Simulation summary

α-cristobalite SiO2(101) surface with 4.9 single silanol groups per nm², band of the rock of CH2 bonded to two C (mixed with the C-C stretch of CH2 bonded to two C; the 3rd highest in wavenumber of 5 such; one mode per cell) at the reacting site after the step O-H* + Ir(EtCp)(cod) → O-Ir(cod)* + EtCpH (cod = 1,5-cyclooctadiene), 1.6 nm² surface cell
functional: rev-vdW-DF2
remark: not checked against measurements; the product may have lower forms
infrared intensity (per cell, field normal to the surface): 6.5 km/mol

otherwise adsorbate-free Si(001)(2×1), band of the Si-Br stretch of Br bonded to Si (mixed with the motion of the slab's own bonds; one mode per cell) at the reacting site before the step Br* + H* → HBr(g) (at the two atoms of one dimer (Si-Br and Si-H)), 2.4 nm² surface cell
functional: r2SCAN+rVV10
remark: not checked against measurements
infrared intensity (per cell, field normal to the surface): 16 km/mol

a-HfO2 surface at a coverage of 6.7 OH/nm², band of the O-H stretch of OH bonded to two Hf (the higher in wavenumber of 2 such; one mode per cell) at the reacting site after the step O-HfCl3* + H2O → O-HfCl2(OH)* + HCl (earlier: HfCl4 binds at O-H and loses Cl as HCl), 1.2 nm² surface cell
functional: rev-vdW-DF2
remark: not checked against measurements; one small patch, and a learned potential made the glass; the product may have lower forms
infrared intensity (per cell, field normal to the surface): 2.4 km/mol

β-Si3N4(0001) with 6.0 NH2 and 6.0 NH per nm², band of the Ru-C stretch of CH bonded to two C and Ru (2 modes per cell) at the reacting site after the step N-H* + RuCp2 → N-Ru(C5H5)* + CpH, 1.5 nm² cell
functional: HSE06-D3(BJ)
remark: not checked against measurements; the product may have lower forms; less sure, as it couples to atoms that were held
infrared intensity (per cell, field normal to the surface): 6.3 km/mol

a-InGaZnO4 surface at a coverage of 6.9 OH/nm², band of the O-H stretch of hydrogen-bonded OH bonded to Ga and In (one mode per cell) at the reacting site before the step O-SiH2(NHtBu)* + H2O → O-SiH2(OH)* + tBuNH2 (earlier: SiH2(NHtBu)2 binds at O-H and loses NHtBu as tBuNH2), 1.2 nm² surface cell
functional: r2SCAN+rVV10
remark: not checked against measurements; one small patch, and a learned potential made the glass
infrared intensity (per cell, field normal to the surface): 180 km/mol

Ir(111) with 0.25 ML of O in fcc hollows, (2×2), band of the C-H stretch of CH2 bonded to two C (the 2nd highest in wavenumber of 3 such; one mode per cell) at the reacting site after the step Ru(EtCp)2 → C14H17Ru* + H* (Ru(EtCp)2 dissociates at a C-H bond of an ethyl's CH3), 1.0 nm² surface cell
functional: PBEsol
remark: not checked against measurements; the product may have lower forms
infrared intensity (per cell, field normal to the surface): 6.3 km/mol

clean Ru(0001), band of the umbrella of CH3 bonded to Al and Ru (one mode per cell) at the reacting site after the step AlMe3 → AlMe2* + Me*, 1.0 nm² surface cell
functional: rev-vdW-DF2
remark: not checked against measurements; the product may have lower forms
infrared intensity (per cell, field normal to the surface): 3.0 km/mol

clean InP(110), band of the umbrella of CH3 bonded to N (mixed with the antisymmetric deformation of CH3 bonded to Si; 2 modes per cell) at the reacting site after the step SiMe3(NMe2) → SiMe3* + NMe2*, 1.5 nm² surface cell
functional: r2SCAN+rVV10
remark: not checked against measurements; the product may have lower forms
infrared intensity (per cell, field normal to the surface): 4.3 km/mol